{"compound": "antipolar orthorhombic (Pbca) HfO2 co-doped with 6.25 cat.% Gd and 6.25 cat.% Nb", "system": "zero pressure, one Hf28Gd2Nb2O64 SQS", "method": "r2SCAN+rVV10", "average Bader charge of Gd [e]": 2.21, "average Bader charge of Hf [e]": 2.73, "average Bader charge of Nb [e]": 2.89, "average Bader charge of O [e]": -1.35}
{"compound": "β-Si3N4(0001) with mixed OH/NH termination (6.0 and 6.0 groups per nm², respectively)", "system": "reaction O-H* + Hf(MeCp)2Me2 → O-Hf(MeCp)Me2* + MeCpH (Hf(MeCp)2Me2 = dimethylbis(methylcyclopentadienyl)hafnium), A = 1.50 nm² per cell", "method": "rev-vdW-DF2//r2SCAN+rVV10", "remark": "not checked against measurements; the slab has a lower form", "energy of the adsorbed products relative to the separated reactants [eV]": -0.81, "reaction energy including product desorption, relative to the separated reactants [eV]": -0.36, "product desorption energy [eV]": 0.45}
{"compound": "gaseous [SnCl4]2", "method": "PBE0-D3(BJ)", "μ [D]": 0.01, "highest occupied molecular orbital eigenvalue, ε_HOMO [eV]": -9.70, "calculated HOMO-LUMO separation [eV]": 6.43, "zero-point energy (ZPE) [kJ/mol]": 26.8, "S° at T = 298 K [J/(mol K)]": 593, "harmonic wavenumber of the most intense infrared absorption [cm-1]": 401}
{"compound": "second intermediate in the aqueous cleavage of the Si-O bond of Si(OH)2-O in the ring Si(OH)2O(Si(OH)2O) (a cluster model of strained SiO2) by HF with H3O⁺", "system": "3 further explicit waters, etchant at 1 mol/L, its parts already together, associative path; at this point: adduct", "method": "ωB97M-V/SMD//B3LYP-D4", "Wiberg bond index of the Si–O bond to the leaving group": 0.46, "q_IAO(central Si) [e]": 1.95, "IAO atomic charge on the departing O atom [e]": -1.01, "Wiberg bond index (WBI) for the new Si-F bond": 0.55}
{"compound": "hydroxylated monoclinic HfO2(-111) surface (2.3 terminal OH/nm², 2.3 bridging OH/nm²)", "system": "surface Hf atom (bonded to 7 O; 1.9 Å below the adsorbate-free surface's top heavy atom) beside reacted ClF3 (split into ClF2 (on Hf) and F (on Hf)), coverage = 0.76/nm2", "method": "r2SCAN ΔSCF on r2SCAN+rVV10 geometries", "remark": "its lab check passed, but had no case like this; other products may be lower; less sure for a transition metal in a compound", "E_B(Hf 4f7/2) − E_B(substrate Hf 4f7/2) [eV]": 0.15, "initial-state contribution to the Hf 4f7/2 core-level shift relative to the substrate peak [eV]": 0.05, "relaxation contribution to the Hf 4f7/2 chemical shift with respect to the substrate peak [eV]": 0.10}
{"compound": "amorphous InGaO_x (In/Ga = 1/2)", "system": "Ga atom (bonded to 4 O; 3.51 Å from the defect) at interstitial H (charge +1; as a hydroxyl; nearest metals Ga at 2.4 Å, In at 2.5 Å, Ga at 2.6 Å, In at 2.7 Å and Ga at 2.8 Å)", "method": "LAK on r2SCAN geometries", "remark": "such values missed their lab check; a learned potential made the glass", "quadrupole interaction constant C_Q of the ⁷¹Ga nucleus [MHz]": -20.8}
{"compound": "amorphous InGaO_x (In/Ga = 1/1)", "system": "O vacancy (charge +1; the missing O was bonded to 3 In; nearest metals In at 2.0 Å, In at 2.0 Å, In at 2.4 Å, Ga at 3.2 Å and In at 3.5 Å)", "method": "r2SCAN", "remark": "not checked against measurements; a learned potential made the glass; this form is never the stable one in HSE06", "standard deviation of the full EPR spectrum due to In, Ga and H hyperfine splittings [mT]": 251.4, "overall ESR hyperfine broadening from In, Ga and H nuclei (standard deviation σ, single dominant nucleus excluded) [mT]": 149.0, "effective fraction of the ~180-atom cell over which the spin is delocalised (participation ratio)": 0.065}
{"compound": "the reaction TiHN* → TiN* + H* on N/Ti-terminated TiN(100)", "method": "r2SCAN+rVV10//rev-vdW-DF2", "remark": "this method puts whole depositions too far uphill", "energy of reaction with all species adsorbed separately [eV]": 1.02}
{"compound": "titanium silicide TiSi2", "space_group": "Fddd", "system": "zirconium replacing titanium (ZrTi), a shortest, b intermediate, c longest", "method": "PBEsol", "remark": "not checked against measurements", "defect formation energy relative to the lowest-energy Zr site at the Ti-rich limit where a native defect becomes spontaneous [eV]": 0.00, "defect formation energy relative to the lowest-energy Zr site at the Si-rich limit where a native defect becomes spontaneous [eV]": 0.00, "ΔE_f relative to the most stable Zr site (midpoint chemical potentials) [eV]": 0.00}
{"compound": "hydroxylated monoclinic ZrO2(-111) with 4.5 bridging OH nm⁻²", "system": "reaction O-H* + Hf(NMe2)4 → O-Hf(NMe2)3* + HNMe2 (Hf(NMe2)4 = tetrakis(dimethylamido)hafnium) at a full inhibitor layer of ethanol (bound by EtOH + OH* → C2H5O* + H2O; 4.5 per nm²), less one molecule per cell,, A = 1.33 nm² per cell", "method": "r2SCAN+rVV10", "q_B(reacting O, TS) from Bader charge analysis [e]": -1.31, "q_B(reacting H, TS) from Bader charge analysis [e]": 0.58, "q_B(reacting Hf, TS) from Bader charge analysis [e]": 2.50, "q_B(reacting N, TS) from Bader charge analysis [e]": -1.24}
{"compound": "Ru(0001), with a quarter layer of O in hcp hollows (2×2)", "system": "surface Ru atom (bonded to H, O and 9 Ru; 1.1 Å below the adsorbate-free surface's top heavy atom; one of 2 alike) beside the adsorbed product of the step Ru(dmbd)(CO)3 → C9H9O3Ru* + H* (Ru(dmbd)(CO)3 dissociates at a C-H bond of one of the diene's methyls; dmbd = 2,3-dimethylbutadiene), coverage 0.99 per nm²", "method": "r2SCAN on r2SCAN+rVV10 geometries", "remark": "the product may have lower forms", "net Bader charge of the ruthenium atom in the ground state [e]": 0.29, "Bader atomic charge q(Ru) in the core-hole final state, hole charge counted [e]": -0.04, "CLS_max − CLS_min for Ru 3d5/2 over like atoms (initial state) [eV]": 0.07}
{"compound": "one Ar atom on free-standing monolayer 1H-WS2 with one S vacancy in the upper face", "system": "in its physisorption well on the upper side", "method": "r2SCAN+rVV10", "total spin magnetic moment [μB]": 0.00}
{"compound": "an N dangling bond (backed by three Ga) near the interface of SiO2 on the polar faces of GaN", "system": "1.0 Å into the GaN from interface 2, the N face, (000-1), of GaN against SiO2, total charge 0, reaction: N• + H2 → N-H + H", "method": "r2SCAN", "remark": "one path at one site in one model; the reactants have a lower arrangement; not checked against measurements", "ΔE_IS vs. DB⁰ + H2(g) [eV]": 0.72}
{"compound": "C2H6 adsorbed on the Co/Si-terminated CoSi(100) surface", "method": "detailed balance with unit sticking on r2SCAN+rVV10//rev-vdW-DF2", "remark": "the same calculation in rev-vdW-DF2 missed its lab check on binding energies; the slab's lower magnetic state isn't used", "common logarithm of the desorption rate coefficient k_des in s⁻¹ at 200 °C": 10.2, "common logarithm of the desorption rate coefficient k_des in s⁻¹ at 300 °C": 10.9, "common logarithm of the desorption rate coefficient k_des in s⁻¹ at 400 °C": 11.4}
{"compound": "clean a-InGaZnO4", "system": "etch step (*F)2(*O)2(*OH)Zn → the surface without it + ZnF2(g) (ZnF2 leaving; once the site has reacted with 2 HF), surface area of 1.16 nm² per cell", "method": "HSE06-D3(BJ)//r2SCAN+rVV10", "remark": "not checked against measurements; one patch of a glass that a learned potential made; other bonds change too", "reaction energy to the separated products [eV]": 2.82}
{"compound": "parallel bilayer of GaS on H-MoTe2 with its upper layer shifted 5/6 of the cell's long diagonal from AbA AbbA stacking", "system": "sites lettered from the bottom, anions in capitals, strained to a common lattice, AbA BccB is at 1/3", "method": "r2SCAN+rVV10", "remark": "not checked against measurements", "energy relative to AbA BccB stacking [meV per unit cell]": 46.94, "interlayer spacing d (between the facing atomic planes) [Å]": 3.776, "potential step (top vacuum minus bottom vacuum) [mV]": 31.3}
{"compound": "gas-phase dissociation InMe2(SiH3)⁺ → InMe2 + SiH3⁺", "method": "ωB97M-V//ωB97X-D3(BJ)", "remark": "not checked against measurements", "dissociation energy (T = 0 K) [eV]": 2.70}
{"compound": "Hf2Zn intermetallic", "space_group": "I4/mmm", "method": "r2SCAN+rVV10//rev-vdW-DF2", "remark": "not checked against measurements", "Gibbs energy of formation, harmonic approximation, 200 °C [eV atom⁻¹]": -0.198, "Gibbs energy of formation, harmonic approximation, 300 °C [eV atom⁻¹]": -0.196, "Gibbs energy of formation, harmonic approximation, 400 °C [eV atom⁻¹]": -0.194}
{"compound": "amorphous In-Ga-Zn oxide (In:Ga:Zn = 3:1:2)", "system": "In atom (neighbours O at 2.02, 2.07, 2.08, 2.22 and 2.33 Å; nearest metal Zn at 2.99 Å; 2.72 Å from the defect) at interstitial H (charge +1; as a hydroxyl; nearest metals In at 2.6 Å, In at 2.7 Å, In at 2.7 Å, Zn at 2.9 Å and Ga at 3.0 Å)", "method": "HSE06 ΔSCF on r2SCAN geometries", "remark": "not checked against measurements; a learned potential made the glass; the structure isn't a minimum in HSE06; without the cell's charged background, about 0.2 eV higher per unit of positive charge", "ΔBE(In 3d) relative to the In mean in the defect-free film [eV]": 0.02}
{"compound": "monoclinic (P21/c) HfO2 with Gd on 12.5% of the cation sites and compensating vacancies on 3.12% of the O sites", "system": "clamped to the polar phase's (001) plane at 0% biaxial strain, in its own lowest orientation, one quasi-random Hf28Gd4O62 cell", "method": "LDA", "remark": "not checked against measurements", "tr(ε^S)/3 (static, relative)": 17.2, "static ε_zz at fixed strain, z along the film normal, the long axis along z and the twofold axis normal to z": 15.0, "mean high-frequency relative permittivity": 4.89, "lowest principal static dielectric constant at constant strain": 14.8, "median principal value of the static relative permittivity tensor, constant strain": 18.1, "maximum principal static dielectric constant, strain-clamped": 18.9}
{"compound": "gas-phase ion-pair formation e⁻ + Zr(OMe)4 → Zr(OMe)3⁺ + OCH3⁻ + e⁻", "method": "PBE0-D3(BJ)//ωB97X-D3(BJ)", "remark": "not checked against measurements", "0 K thermochemical limit for the reaction [eV]": 9.14}
{"compound": "(101) face of alpha-cristobalite SiO2 carrying 4.9 hydroxyls per square nanometre as single silanols", "system": "N atom (in C9H24HfN3; bonded to 2 C and Hf; one of 3 alike) of the adsorbed product of the step O-H* + Hf(NEtMe)4 → O-Hf(NEtMe)3* + HNEtMe, coverage = 0.61/nm2", "method": "HSE06 ΔSCF on r2SCAN+rVV10 geometries", "remark": "its lab check passed, but had no case like this; the product may have lower forms", "N 1s core ionization energy (relative to the vacuum level of the surface with no adsorbate, calibrated using one experimental peak) [eV]": 402.99}
{"compound": "MoO2Br adsorbed on Mo(111)", "method": "detailed balance with unit sticking on RPBE//rev-vdW-DF2", "remark": "the same calculation in rev-vdW-DF2 missed its lab check on binding energies", "common logarithm of the desorption rate coefficient k_des in s⁻¹ at 200 °C": -37.2, "common logarithm of the desorption rate coefficient k_des in s⁻¹ at 300 °C": -27.4, "common logarithm of the desorption rate coefficient k_des in s⁻¹ at 400 °C": -20.5}
{"compound": "amorphous In-Ga-Zn-O (In:Ga:Zn = 1:4:1)", "system": "O atom (neighbours Ga at 1.86 Å (which has 4 O), Ga at 1.87 Å (4 O), Zn at 2.32 Å (5 O), In at 2.42 Å (4 O); 3.23 Å from the defect) at an O vacancy (charge 0; the missing O was bonded to 1 In and 1 Ga; nearest metals Ga at 1.6 Å, In at 1.7 Å, Ga at 2.8 Å, Zn at 3.0 Å and Ga at 3.7 Å)", "method": "LAK ΔSCF on r2SCAN geometries", "remark": "not checked against measurements; a learned potential made the glass", "ΔBE(O 1s) relative to the O mean in the defect-free film [eV]": -0.24}